Compound; Space group; Case; Functional; Remark; Conduction band minimum below the vacuum level [eV]
orthorhombic In3GaSe3S; Pmc21; nanosheet, 2 ML; HSE06+D3; doubtful; 4.32